{"compound": "adsorbate-free Cu(100) surface", "system": "ordered monolayer of the alkyne C14H26 (R-C≡CH → RCC* + ½ H2, R = dodecyl)", "method": "optB88-vdW on rev-vdW-DF2 geometries", "remark": "this kind of calculation missed its lab check", "packing density with the lowest energy per molecule (out of 3.94, 4.51 and 5.26) [molecules/nm²]": 3.94}